Computed values

PBE0-D3(BJ)/SMD//B3LYP-D4 with no outer waters gives the aqueous conversion of [Cu(C4H5NO4)(H2O)2] (square pyramidal, doublet, ligand bound by 1 amine N and 2 carboxyl O) to [Cu(C4H5NO4)(H2O)3] (square pyramidal, doublet, ligand bound by 1 amine N and 1 carboxyl O) (balanced by liquid water; ligand, in any protonation state: L-aspartate) (remark: not checked against measurements) a ΔG° at 25 °C of -0.1 kJ mol⁻¹.
r2SCAN-D4/SMD//B3LYP-D4 with no outer waters gives the aqueous conversion of [Ca(HSO4)(H2O)7]⁺ (square antiprismatic, singlet, ligand bound by 1 sulfuryl O, protonated at sulfuryl O) to [Ca(HSO4)(H2O)6]⁺ (dodecahedral, singlet, ligand bound by 2 sulfuryl O, protonated at sulfuryl O) (balanced by liquid water; ligand, in any protonation state: sulfate) (remark: not checked against measurements) a ΔG° at 25 °C of 3.3 kJ mol⁻¹.
r2SCAN-D4/SMD//B3LYP-D4 with no outer waters predicts that the aqueous conversion of [Hf(C9H6NO)(OH)3(H2O)] (distorted octahedral, singlet, ligand bound by 1 phenolic O and 1 ring N) to [Hf(C9H6NO)(OH)3(H2O)2] (octahedral, singlet, ligand bound by 1 phenolic O) (balanced by liquid water; ligand, in any protonation state: 8-hydroxyquinolinate) (remark: not checked against measurements) has a ΔG° at 25 °C of 14.2 kJ mol⁻¹.
ωB97M-V/SMD//B3LYP-D4 with no outer waters predicts that the aqueous conversion of [TeO(C2O4)(OH)4]²⁻ (octahedral, singlet, ligand bound by 1 carboxyl O) to [TeO2(C2O4)(OH)2]²⁻ (octahedral, singlet, ligand bound by 2 carboxyl O) (balanced by liquid water; ligand, in any protonation state: oxalate) (remark: not checked against measurements) has a ΔG° at 25 °C of 2.4 kJ mol⁻¹.
ωB97M-V/SMD//B3LYP-D4 with 12 explicit outer waters and a learned potential's vibrations gives the aqueous conversion of [VO(C6H4O2)(OH)2]⁻ (square pyramidal, singlet, ligand bound by 2 phenolic O) to [VO2(C6H5O2)(OH)]⁻ (tetrahedral, singlet, ligand bound by 1 phenolic O, protonated at phenolic O) (balanced by liquid water; ligand, in any protonation state: catecholate) (remark: not checked against measurements; unsure by about 10 kJ/mol) a ΔG° at 25 °C of 5.0 kJ mol⁻¹.
r2SCAN-D4/SMD//B3LYP-D4 with no outer waters gives the aqueous conversion of [Ce(C6H12NO4)(H2O)4]²⁺ (distorted dodecahedral, doublet, ligand bound by 2 alcohol OH, 1 amine N and 1 carboxyl O, protonated at coordinated alcohol O ×2) to [Ce(C6H12NO4)(H2O)5]²⁺ (capped square antiprismatic, doublet, ligand bound by 2 alcohol OH, 1 amine N and 1 carboxyl O, protonated at coordinated alcohol O ×2) (balanced by liquid water; ligand, in any protonation state: bicinate) (remark: not checked against measurements; Ce's f orbital was held fixed, which can move it by several kJ/mol) a ΔG° at 25 °C of 1.5 kJ mol⁻¹.
ωB97M-V/SMD//B3LYP-D4 with no outer waters predicts that the aqueous conversion of [Pt(C2H6NO)(H2O)2]⁺ (square planar, singlet, ligand bound by 1 alcohol O and 1 amine N) to [Pt(C2H7NO)(OH)(H2O)]⁺ (square planar, singlet, ligand bound by 1 alcohol OH and 1 amine N, protonated at coordinated alcohol O) (balanced by liquid water; ligand, in any protonation state: ethanolamine) (remark: not checked against measurements) has a ΔG° at 25 °C of 2.9 kJ mol⁻¹.
LC-ωPBE-D3(BJ)/SMD//B3LYP-D4 with no outer waters predicts that the aqueous conversion of [Y(C4H3O6)(H2O)6] (capped square antiprismatic, singlet, ligand bound by 1 alcohol O and 2 carboxyl O, protonated at alcohol O) to [Y(C4H3O6)(H2O)5] (dodecahedral, singlet, ligand bound by 1 alcohol O and 2 carboxyl O, protonated at alcohol O) (balanced by liquid water; ligand, in any protonation state: L-tartrate) (remark: not checked against measurements) has a ΔG° at 25 °C of -15.6 kJ mol⁻¹.
ωB97M-V/SMD//B3LYP-D4 with 12 explicit outer waters and a learned potential's vibrations gives the aqueous conversion of [Y(C6H5O2)(H2O)6]²⁺ (dodecahedral, singlet, ligand bound by 1 phenolic O and 1 phenolic OH, protonated at coordinated phenolic O) to [Y(C6H5O2)(H2O)7]²⁺ (square antiprismatic, singlet, ligand bound by 1 phenolic O, protonated at phenolic O) (balanced by liquid water; ligand, in any protonation state: catecholate) (remark: not checked against measurements; unsure by about 10 kJ/mol) a ΔG° at 25 °C of 25.0 kJ mol⁻¹.
ωB97M-V/SMD//B3LYP-D4 with no outer waters predicts that the aqueous conversion of [Ce(C2H7O7P2)(H2O)6]²⁺ (square antiprismatic, doublet, ligand bound by 2 phosphoryl O, protonated at alcohol O and phosphoryl O ×3) to [Ce(C2H7O7P2)(H2O)5]²⁺ (capped trigonal prismatic, doublet, ligand bound by 2 phosphoryl O, protonated at alcohol O and phosphoryl O ×3) (balanced by liquid water; ligand, in any protonation state: 1-hydroxyethane-1,1-diphosphonate) (remark: not checked against measurements) has a ΔG° at 25 °C of 6.8 kJ mol⁻¹.
r2SCAN-D4/SMD//B3LYP-D4 with no outer waters gives the aqueous conversion of [CuF2(H2O)4]⁺ (octahedral, triplet) to [CuF2(H2O)3]⁺ (square pyramidal, singlet) (any H2O consumed or released counted as liquid water) (remark: not checked against measurements) a ΔG° at 25 °C of 51.5 kJ mol⁻¹.
ωB97M-V/SMD//B3LYP-D4 with no outer waters gives the aqueous conversion of [Ti(C2H3O2)(H2O)5]²⁺ (pentagonal bipyramidal, doublet, ligand bound by 2 carboxyl O) to [Ti(C2H3O2)(H2O)6]²⁺ (square antiprismatic, doublet, ligand bound by 2 carboxyl O) (balanced by liquid water; ligand, in any protonation state: acetate) (remark: not checked against measurements) a ΔG° at 25 °C of 23.7 kJ mol⁻¹.
LC-ωPBE-D3(BJ)/SMD//B3LYP-D4 with no outer waters gives the aqueous conversion of [In(C6H5N3)2(H2O)4]³⁺ (octahedral, singlet, ligand bound by 2 ring N, protonated at ring N ×2) to [In(C6H5N3)2(H2O)5]³⁺ (pentagonal bipyramidal, singlet, ligand bound by 2 ring N, protonated at ring N ×2) (balanced by liquid water; ligand, in any protonation state: benzotriazole) (remark: not checked against measurements) a ΔG° at 25 °C of 28.9 kJ mol⁻¹.
ωB97M-V/SMD//B3LYP-D4 with 12 explicit outer waters and a learned potential's vibrations gives the aqueous conversion of [ZnBr2(H2O)2] (tetrahedral, singlet) to [ZnBr2(H2O)4] (octahedral, singlet) (any H2O consumed or released counted as liquid water) (remark: not checked against measurements; unsure by about 10 kJ/mol; a structure keeps a stray imaginary mode) a ΔG° at 25 °C of 22.0 kJ mol⁻¹.
r2SCAN-D4/SMD//B3LYP-D4 with no outer waters predicts that the aqueous conversion of [Mn(C2H4NO2)(OH)(H2O)3] (distorted octahedral, sextet, ligand bound by 1 amine N and 1 carboxyl O) to [Mn(C2H4NO2)(OH)(H2O)] (tetrahedral, sextet, ligand bound by 1 amine N and 1 carboxyl O) (balanced by liquid water; ligand, in any protonation state: glycinate) (remark: not checked against measurements) has a ΔG° at 25 °C of 4.4 kJ mol⁻¹.
LC-ωPBE-D3(BJ)/SMD//B3LYP-D4 with no outer waters predicts that the aqueous conversion of [Hg(C3H4N2)2(H2O)2]²⁺ (roughly seesaw, singlet, ligand bound by 2 ring N, protonated at ring N ×2) to [Hg(C3H4N2)2(H2O)]²⁺ (T-shaped, singlet, ligand bound by 2 ring N, protonated at ring N ×2) (balanced by liquid water; ligand, in any protonation state: imidazole) (remark: not checked against measurements) has a ΔG° at 25 °C of -7.5 kJ mol⁻¹.
LC-ωPBE-D3(BJ)/SMD//B3LYP-D4 with no outer waters gives the aqueous conversion of [Ba(HO2)(H2O)8]⁺ (capped square antiprismatic, singlet, ligand bound by 1 OH, protonated at coordinated O) to [Ba(H2O2)(OH)(H2O)7]⁺ (capped square antiprismatic, singlet, ligand bound by 1 OH, protonated at O and coordinated O) (balanced by liquid water; ligand, in any protonation state: peroxide) (remark: not checked against measurements) a ΔG° at 25 °C of 0.0 kJ mol⁻¹.
r2SCAN-D4/SMD//B3LYP-D4 with no outer waters predicts that the aqueous conversion of [WO2(C2H3O2)(OH)(H2O)2] (distorted octahedral, singlet, ligand bound by 1 carboxyl O) to [WO2(C2H4O2)(OH)2(H2O)] (octahedral, singlet, ligand bound by 1 carboxyl O, protonated at carboxyl O) (balanced by liquid water; ligand, in any protonation state: acetate) (remark: not checked against measurements) has a ΔG° at 25 °C of -7.2 kJ mol⁻¹.
PBE0-D3(BJ)/SMD//B3LYP-D4 with no outer waters predicts that the aqueous conversion of [Ba(NH3)(OH)(H2O)6]⁺ (distorted dodecahedral, singlet) to [Ba(NH3)(OH)(H2O)5]⁺ (capped octahedral, singlet) (balanced by liquid water) (remark: not checked against measurements) has a ΔG° at 25 °C of 15.4 kJ mol⁻¹.
ωB97M-V/SMD//B3LYP-D4 with no outer waters gives the aqueous conversion of [Au(C2H6NO)(H2O)2]²⁺ (square planar, singlet, ligand bound by 1 alcohol O and 1 amine N) to [Au(C2H7NO)(OH)(H2O)2]²⁺ (square planar, singlet, ligand bound by 1 amine N, protonated at alcohol O) (balanced by liquid water; ligand, in any protonation state: ethanolamine) (remark: not checked against measurements) a ΔG° at 25 °C of 11.3 kJ mol⁻¹.
LC-ωPBE-D3(BJ)/SMD//B3LYP-D4 with no outer waters gives the aqueous conversion of [Ge(C6H4O2)2(OH)(H2O)]⁻ (octahedral, singlet, ligand bound by 4 phenolic O) to [Ge(C6H4O2)(C6H5O2)(OH)2]⁻ (trigonal bipyramidal, singlet, ligand bound by 3 phenolic O, protonated at phenolic O) (balanced by liquid water; ligand, in any protonation state: catecholate) (remark: not checked against measurements) a ΔG° at 25 °C of 7.1 kJ mol⁻¹.
ωB97M-V/SMD//B3LYP-D4 with no outer waters predicts that the aqueous conversion of [Y(C2O4)2(H2O)4]⁻ (dodecahedral, singlet, ligand bound by 4 carboxyl O) to [Y(C2O4)2(H2O)3]⁻ (pentagonal bipyramidal, singlet, ligand bound by 4 carboxyl O) (balanced by liquid water; ligand, in any protonation state: oxalate) (remark: not checked against measurements) has a ΔG° at 25 °C of 7.7 kJ mol⁻¹.
r2SCAN-D4/SMD//B3LYP-D4 with no outer waters gives the aqueous conversion of [Mn(C2H3O2)(OH)(H2O)4] (distorted octahedral, sextet, ligand bound by 1 carboxyl O) to [Mn(C2H3O2)(OH)(H2O)3] (trigonal bipyramidal, sextet, ligand bound by 1 carboxyl O) (balanced by liquid water; ligand, in any protonation state: acetate) (remark: not checked against measurements) a ΔG° at 25 °C of -7.7 kJ mol⁻¹.
ωB97M-V/SMD//B3LYP-D4 with no outer waters predicts that the aqueous conversion of [WO2(H2SiO4)(H3SiO4)(OH)(H2O)]²⁻ (distorted octahedral, singlet, ligand bound by 2 O, protonated at O ×5) to [WO2(H2SiO4)(H3SiO4)(OH)]²⁻ (octahedral, singlet, ligand bound by 3 O, protonated at O ×5) (balanced by liquid water; ligand, in any protonation state: silicate) (remark: not checked against measurements) has a ΔG° at 25 °C of -6.5 kJ mol⁻¹.
r2SCAN-D4/SMD//B3LYP-D4 with no outer waters predicts that the aqueous conversion of [Cd(C2HO4)(H2O)5]⁺ (octahedral, singlet, ligand bound by 1 carboxyl O, protonated at carboxyl O) to [Cd(C2HO4)(H2O)6]⁺ (pentagonal bipyramidal, singlet, ligand bound by 1 carboxyl O, protonated at carboxyl O) (balanced by liquid water; ligand, in any protonation state: oxalate) (remark: not checked against measurements) has a ΔG° at 25 °C of 5.9 kJ mol⁻¹.
r2SCAN-D4/SMD//B3LYP-D4 with no outer waters predicts that the aqueous conversion of [Ba(H2SiO4)(H2O)8] (distorted capped square antiprismatic, singlet, ligand bound by 1 O, protonated at O ×2) to [Ba(H3SiO4)(OH)(H2O)6] (dodecahedral, singlet, ligand bound by 1 O, protonated at O ×3) (balanced by liquid water; ligand, in any protonation state: silicate) (remark: not checked against measurements) has a ΔG° at 25 °C of 0.7 kJ mol⁻¹.
ωB97M-V/SMD//B3LYP-D4 with 12 explicit outer waters and a learned potential's vibrations gives the aqueous conversion of [In(C3H4N2)2(OH)(H2O)3]²⁺ (octahedral, singlet, ligand bound by 2 ring N, protonated at ring N ×2) to [In(C3H4N2)2(OH)(H2O)4]²⁺ (pentagonal bipyramidal, singlet, ligand bound by 2 ring N, protonated at ring N ×2) (balanced by liquid water; ligand, in any protonation state: imidazole) (remark: not checked against measurements; unsure by about 10 kJ/mol; a structure keeps a stray imaginary mode) a ΔG° at 25 °C of 20.0 kJ mol⁻¹.
r2SCAN-D4/SMD//B3LYP-D4 with no outer waters predicts that the aqueous conversion of [Ce(C6H5O7)(OH)(H2O)4]⁻ (distorted dodecahedral, doublet, ligand bound by 1 alcohol OH and 2 carboxyl O, protonated at coordinated alcohol O) to [Ce(C6H5O7)(OH)(H2O)2]⁻ (octahedral, doublet, ligand bound by 1 alcohol OH and 2 carboxyl O, protonated at coordinated alcohol O) (balanced by liquid water; ligand, in any protonation state: citrate) (remark: not checked against measurements; Ce's f orbital was held fixed, which can move it by several kJ/mol) has a ΔG° at 25 °C of 4.0 kJ mol⁻¹.
ωB97M-V/SMD//B3LYP-D4 with 12 explicit outer waters and a learned potential's vibrations gives the aqueous conversion of [La(C5H7O2)(OH)(H2O)5]⁺ (dodecahedral, singlet, ligand bound by 2 carbonyl O) to [La(C5H7O2)(OH)(H2O)4]⁺ (capped trigonal prismatic, singlet, ligand bound by 2 carbonyl O) (balanced by liquid water; ligand, in any protonation state: acetylacetonate) (remark: not checked against measurements; unsure by about 10 kJ/mol) a ΔG° at 25 °C of 4.0 kJ mol⁻¹.
ωB97M-V/SMD//B3LYP-D4 with 12 explicit outer waters and a learned potential's vibrations gives the aqueous conversion of [Pb(NH3)2(H2O)3]²⁺ (square pyramidal, singlet) to [Pb(NH3)2(H2O)2]²⁺ (seesaw, singlet) (any H2O consumed or released counted as liquid water) (remark: not checked against measurements; unsure by about 10 kJ/mol) a ΔG° at 25 °C of 10.0 kJ mol⁻¹.
PBE0-D3(BJ)/SMD//B3LYP-D4 with no outer waters predicts that the aqueous conversion of [Zr(C5H8NO2)(OH)3(H2O)] (distorted octahedral, singlet, ligand bound by 1 amine N and 1 carboxyl O) to [Zr(C5H8NO2)(OH)3(H2O)2] (pentagonal bipyramidal, singlet, ligand bound by 1 amine N and 1 carboxyl O) (balanced by liquid water; ligand, in any protonation state: L-prolinate) (remark: not checked against measurements) has a ΔG° at 25 °C of 34.3 kJ mol⁻¹.
ωB97M-V/SMD//B3LYP-D4 with no outer waters predicts that the aqueous conversion of [Cu(C7H6N2)(H2O)5]²⁺ (octahedral, doublet, ligand bound by 1 ring N, protonated at ring N) to [Cu(C7H6N2)(H2O)4]²⁺ (square pyramidal, doublet, ligand bound by 1 ring N, protonated at ring N) (balanced by liquid water; ligand, in any protonation state: benzimidazole) (remark: not checked against measurements) has a ΔG° at 25 °C of 3.1 kJ mol⁻¹.